MoPd₂ intermetallic (R3̄m, rhombohedral); BLYP; density of states N(E) averaged over approximately EF ± 0.2 eV 1.025 states/eV per atom; avg. Fermi velocity vF 4.196 10⁵ m/s
hafnium vanadium oxide (HfV₂O₆) (C2/m, monoclinic), (110) face, 9.7 Å film; DFT-PBEsol; highest spin magnetic moment among all atomic sites 0.790 μB